DFT results

Q: What does ωB97M-V//ωB97X-D3(BJ) give for the gas-phase dissociative electron attachment e⁻ + TaCl4(NMe2) → TaCl3(NMe2)⁻ + Cl (remark: not checked against measurements; a ground state's spin is unsure; spin-contaminated)?
A: The thermochemical threshold energy at 0 K is 2.58 eV.

Q: What does harmonic transition-state theory on r2SCAN+rVV10//rev-vdW-DF2 give for the reaction (EtCp)* + O* → cyclo[C(CHCH3)CHCHCHCH]* + OH* on Rh(211) (remark: the same calculation in rev-vdW-DF2 missed its lab check on barriers; the slab's lower magnetic state isn't used)?
A: The log10 of the forward rate constant in s⁻¹ (200 °C, per site at unit coverages) is 2.1, the log10 of the forward rate constant in s⁻¹ (300 °C, per site at unit coverages) is 3.9, the log10 of the forward rate constant in s⁻¹ (400 °C, per site at unit coverages) is 5.2 and the log10 of the backward rate constant in s⁻¹ (300 °C, per site at unit coverages) is -1.5.

Task: estimate the CCSD(T)//ωB97X-D3(BJ) result for the gas-phase DI process e⁻ + MoH(CO) → 2e⁻ + MoH⁺ + CO (remark: not checked against measurements).
Answer: thermochemical threshold energy at 0 K 8.49 eV

Task: estimate the HSE06 result for a regular O atom near the interface of amorphous Al2O3 on bixbyite In2O3(001) (0.0 Å into the amorphous Al2O3 from interface 2, total charge +1, reaction: O-H → H on another O, sought towards the channel's middle) (remark: one path at one site in one model; the products have a lower arrangement; not checked against measurements).
Answer: reverse barrier 0.98 eV and reaction energy (final less initial state) -0.87 eV

Q: What does scalar-relativistic CCSD(T) give for a pair of neutral Li and Nb atoms in vacuum (lowest electronic state found, spin-unrestricted) (remark: less sure, as one determinant describes the pair poorly; unlike r2SCAN's)?
A: The net number of unpaired spins (2.2 Å apart) is 4.

Q: What does optB88-vdW//rev-vdW-DF2 give for the reaction CH2C(O)CHC(O)CHO* → CH2C(O)CHC(O)CO* + H* on Cu(111) (remark: not checked against measurements)?
A: The reaction energy (each species adsorbed separately) is 0.52 eV.

Task: estimate the PBE0-D3(BJ)//ωB97X-D3(BJ) result for the ionizing electron–molecule collision e + Co(OH) → OH + Co⁺ + 2e in the gas phase (remark: not checked against measurements).
Answer: thermochemical threshold energy at 0 K 11.07 eV

Task: estimate the ωB97M-V//ωB97X-D3(BJ) result for gas-phase elimination of atomic chlorine from AsFCl2⁺ yielding AsFCl⁺ (remark: not checked against measurements).
Answer: dissociation energy at 0 K 1.25 eV

Q: What does scalar-relativistic LDA give for a pair of neutral Ca and W atoms in vacuum (lowest electronic state found, head-on collision, by centre-of-mass energy) (remark: not checked against measurements; lacks spin-orbit coupling, which matters here)?
A: The distance of closest approach (at 1 eV) is 1.854 Å, the distance of closest approach (at 3 eV) is 1.723 Å, the distance of closest approach (at 10 eV) is 1.537 Å, the distance of closest approach (at 30 eV) is 1.330 Å and the distance of closest approach (at 100 eV) is 1.066 Å.

Q: What does a collision-limit estimate on ωB97M(2)//PBE0-D3(BJ) give for the gas-phase reaction Si(NMe2)3 → Si(NMe2)2 + NMe2 (remark: not checked against measurements)?
A: The log10 of an upper bound on the high-pressure rate constant in s⁻¹ (200 °C) is -2.4, the log10 of an upper bound on the high-pressure rate constant in s⁻¹ (300 °C) is 1.3 and the log10 of an upper bound on the high-pressure rate constant in s⁻¹ (400 °C) is 3.9.

Task: estimate the r2SCAN+rVV10 result for a surface O atom (bonded to Si, and to Hf of the adsorbate; 0.3 Å below the adsorbate-free surface's top heavy atom) beside the adsorbed product of the step O-Hf(NEtMe)3* + H2Se → O-Hf(NEtMe)2(SeH)* + HNEtMe (earlier: Hf(NEtMe)4 binds at O-H and loses NEtMe as HNEtMe) on SiO2(101) (α-cristobalite, single SiOH: 4.9 nm⁻²) (coverage 0.61 per nm²) (remark: the product may have lower forms).
Answer: bond length O-Si 1.60 Å and bond length O-Hf (to the adsorbate) 1.98 Å

Task: estimate the r2SCAN+rVV10 result for diethylzinc adsorbed on bare TiN(100) (1.16 nm² cell).
Answer: change in the cell's dipole moment on adsorption (positive if its positive end points outward) -0.18 e Å, change in work function on adsorption 0.26 eV, zero-point correction to the adsorption energy 0.01 eV and harmonic entropy of adsorption (250 °C, 1 bar) -176 J/(mol K)

Q: What does PBEsol with a finer k-mesh on r2SCAN+rVV10 geometries give for WZ Ga0.67Sc0.33N(0001) between (0001)-oriented titanium plates with no voltage across them (8 cation planes thick, ordered alloy with zigzag chains of the rarer cation, hcp Ti strained to fit the film, single domain) (remark: the same calculation in HSE06 missed its lab check; an electrode reconstructed; an interface reacted)?
A: The electron barrier (interface that the polarization points away from) is 0.80 eV, the electron barrier (interface that the polarization points toward) is 1.35 eV, the hole barrier (interface that the polarization points away from) is 2.25 eV and the hole barrier (interface that the polarization points toward) is 1.70 eV.

Q: What does HSE06 give for oxygen vacancy in 2:1:1 amorphous In-Ga-Zn oxide (In:Ga:Zn cation ratio) (171-atom sample no. 2, Fermi level at the conduction band minimum, against ½O2) (remark: a learned potential made the glass; not checked against measurements; corrected for the glass's own relaxation)?
A: The formation energy at the most stable site (charge +2) is 1.94 eV.

Q: What does r2SCAN ΔSCF on HSE06 geometries give for an N atom (bonded to 1 Si at 1.89 Å and 3 Ga at 1.92 to 2.06 Å; 3.0 Å from the defect's centre; 0.3 Å into the GaN from the interface at the N face (000-1) of GaN) at interstitial H (charge +1; 2.5 Å into the GaN from the interface at the N face (000-1) of GaN) in a stack of SiO2 on the polar faces of GaN (remark: atoms' shifts narrowly missed their lab check; one small model of the interface)?
A: The core-level N 1s binding-energy shift (relative to the mean line inside the GaN without the defect) is 1.23 eV.

Q: What does DD-r2SCAN give for Sb on Si's site next to a vacancy of Si in diamond cubic Si (Fd-3m) (net spin 1 μB at charge 0 and 0 μB at charge -1, in a metastable form at charge 0) (remark: the spin is unsure; may be a broken-symmetry spin state; it has rearranged away from the named sites; a lower electronic state was found; a real capture probably passes through an excited state; one vibration describes it poorly; such barriers missed their lab check, and real ones can be far lower)?
A: The classical capture barrier from the configuration-coordinate curves (electron capture at charge 0) is 0.12 eV and the Marcus capture barrier (electron capture at charge 0) is 0.00 eV.

Task: estimate the r2SCAN+rVV10//rev-vdW-DF2 result for CHCHCC* → CHCC* + CH* on Ru(10-15) (remark: not checked against measurements).
Answer: reaction energy (each species adsorbed separately) -0.30 eV

Task: estimate the r2SCAN+rVV10 result for an unsupported 6-cation-layer HfO2 (010) slab cleaved from the monoclinic P21/c phase (with 1 NH3 taken up on each face per 26 Å² cell) (remark: not checked against measurements).
Answer: effective coordination number in cation layer 1 (counted from the surface, mean of both faces) 6.2, effective coordination number in cation layer 2 (counted from the surface, mean of both faces) 6.7 and effective coordination number in cation layer 3 (counted from the surface, mean of both faces) 6.8

Task: estimate the DD-PBE0 result for one added water molecule (whole or as two hydroxyls) in amorphous In-Ga-Zn oxide (In:Ga:Zn = 2:3:1) (at a site beside a void where it rests at charge 0 as two hydroxyls, with O bonded to Ga at 2.03 Å, In at 2.29 Å, In at 2.57 Å, and O bonded to Zn at 2.08 Å, In at 2.16 Å, Ga at 2.28 Å) (remark: a learned potential made the glass; not checked against measurements, and a related check on crystals missed; one site in one model).
Answer: energy as two hydroxyls less that as the whole molecule -0.48 eV

Q: What does HSE06 on r2SCAN+rVV10 geometries give for P_N at the 180° (11-20) domain wall in wurtzite AlN (the armchair inversion boundary, charge 0, one defect per 107 Å² of wall, wall moving held flat) (remark: not checked against measurements)?
A: The barrier for the wall to step through the defect (easier direction) is 1.824 eV, the barrier for the wall to step through the defect (harder direction) is 1.824 eV, the highest overall climb for the wall to pass the defect (easier direction) is 2.217 eV, the highest overall climb for the wall to pass the defect (harder direction) is 2.217 eV and the barrier for the same area of wall without the defect is 2.017 eV.

Q: What does PBEsol + dilute-defect thermodynamics give for cubic AlOs (Pm-3m) (0.2 at.% excess Al) (remark: the same calculation in r2SCAN missed its lab check on diffusion in compounds)?
A: The effective activation energy at 300 °C of diffusion by the Al vacancy, formation plus migration is 5.83 eV, the effective activation energy at 300 °C of diffusion by the Os vacancy, formation plus migration is 3.95 eV, the effective activation energy at 300 °C of diffusion by the Al antisite-vacancy pair, formation plus migration is 3.65 eV and the effective activation energy at 300 °C of diffusion by the Os interstitial, formation plus migration is 7.07 eV.

Task: estimate the optB86b-vdW on r2SCAN geometries result for Li diffusion by exchange with a vacancy in tetragonal dititanium nitride (Ti2N) (P42/mnm) (on Ti's site, paired with a vacancy of Ti) (remark: not checked against measurements).
Answer: solute-vacancy binding energy (positive if they attract) 0.25 eV

Q: What does LDA give for antipolar orthorhombic Pbca HfO2 with a strontium cation fraction of 3.12% and a compensating oxygen-vacancy concentration of 1.56% of O sites (stress-free, one quasi-random Hf31SrO63 cell) (remark: not checked against measurements)?
A: The shortest edge of the pseudocubic cell is 4.954 Å, the middle edge of the pseudocubic cell is 5.027 Å and the longest edge of the pseudocubic cell is 5.189 Å.

Q: What does HSE06 on r2SCAN+rVV10 geometries give for the tetragonal P42/nmc phase of ZrO2 in which yttrium replaces 12.5% of the cations, filling consecutive cation planes normal to the polar phase's b axis one at a time, and 3.12% of the oxygen atoms are removed for charge balance (stress-free, Zr28Y4O62 cell) (remark: not checked against measurements; the polar phase is strongly distorted)?
A: The highest filled level relative to the polar Pca21 phase's (aligned at the anions) is -0.08 eV and the lowest empty level relative to the polar Pca21 phase's (aligned at the anions) is 0.10 eV.

Task: estimate the r2SCAN-D4//PBE0-D3(BJ) result for the gas-phase reaction ZrCl4(NMe3) → ZrCl4 + NMe3 (remark: not checked against measurements).
Answer: bond dissociation enthalpy at 298 K 90.6 kJ/mol

Q: What does HSE06 ΔSCF on r2SCAN+rVV10 geometries give for a surface O atom (bonded to Ga, and to Mo of the adsorbate; 0.3 Å above the adsorbate-free surface's top heavy atom) beside reacted MoO2Cl2 (split into ClMoO2 (on Ga and O) and Cl (on Zn)) on bare amorphous InGaZnO4 (coverage 0.86 per nm²) (remark: its lab check passed, but had no case like this; one small patch, and a learned potential made the glass; other products may be lower; less sure, as electrons probably drifted into a level that the hole pulls down)?
A: The core-level O 1s binding energy (from the vacuum level of the adsorbate-free surface, calibrated to one measured line) is 538.10 eV and the core-level O 1s binding-energy shift (relative to the substrate's own line) is 2.06 eV.

Q: What does DLPNO-CCSD(T)/CBS//B3LYP-D4 plus ωB97M-V/SMD solvation with no outer waters give for the aqueous half-reaction [Sn(H2PO4)(OH)3(H2O)2] + 2 H⁺ + 2 e⁻ ⇌ [Sn(HPO4)(H2O)3] + 2 H2O (ligand, in any protonation state: phosphate) (remark: the same calculation in ωB97M-V/SMD missed its lab check; the method's mean absolute error on like measurements is 0.29 V)?
A: The standard reduction potential vs SHE is 0.28 V.

Q: What does LAK ΔSCF on r2SCAN geometries give for a Ga atom (neighbours O at 1.82, 1.83 and 1.85 Å; H at 1.67 Å; nearest metal Zn at 2.97 Å; 1.67 Å from the defect) at an O vacancy holding one H (charge -1; as H on metal; the missing O was bonded to 1 Ga and 2 Zn; nearest metals Ga at 1.8 Å, Zn at 2.0 Å, Zn at 2.6 Å, Zn at 3.2 Å and Zn at 3.7 Å) in amorphous In-Ga-Zn oxide (In:Ga:Zn = 1:1:2) (remark: not checked against measurements; a learned potential made the glass; it may ionize in a larger cell; metals trap two of the electrons, and in HSE06 such forms are almost never as stable as charge +1; includes a lasting rearrangement of the glass; without the cell's charged background, about 0.2 eV higher per unit of positive charge)?
A: The core-level Ga 2p binding-energy shift (relative to its element's mean in the defect-free film) is 0.33 eV.

Q: What does PBE0-D3(BJ)//ωB97X-D3(BJ) give for the gas-phase ion-pair formation e⁻ + SnCl2(NCMe) → SnCl2⁻ + MeCN⁺ + e⁻ (NCMe: acetonitrile) (remark: not checked against measurements)?
A: The thermochemical threshold energy at 0 K is 10.79 eV.

Task: estimate the PBE0-D3(BJ)/SMD//B3LYP-D4 result for the aqueous-phase reaction of HF2⁻ and NH4⁺ with the silicon cluster model Si(SiH3)2(OH)-SiH3 that breaks the Si–Si bond (3 further explicit waters, etchant at 1 mol/L, its parts already together, associative path) (remark: this method missed its lab check).
Answer: Gibbs energy of the reactant complex relative to the separated reactants (25 °C) 20.7 kJ/mol, Gibbs energy of the first transition state relative to the separated reactants (Si-F forms, 25 °C) 65.6 kJ/mol, Gibbs energy of the intermediate relative to the separated reactants (adduct, 25 °C) 42.8 kJ/mol, Gibbs energy of the second transition state relative to the separated reactants (Si-Si breaks and H transfer, 25 °C) 91.2 kJ/mol and Gibbs energy of the product complex relative to the separated reactants (25 °C) -52.3 kJ/mol

Q: What does optB88-vdW//rev-vdW-DF2 give for the reaction Cu(P(CH3)3)* → Cu* + P(CH3)3* on Al-terminated θ-CuAl2(001) (remark: this method puts whole depositions too far uphill; the surface itself rearranges)?
A: The reaction energy (each species adsorbed separately) is 0.45 eV.

Task: estimate the DD-RSH-CAM result for interstitial Zn in 2H-MoTe2 (P63/mmc).
Answer: distance from the Zn atom to its nearest neighbour, Te (charge +2) 2.76 Å, distance from the Zn atom to its nearest neighbour, Te (charge +1) 2.78 Å and distance from the Zn atom to its nearest neighbour, Te (charge 0) 2.79 Å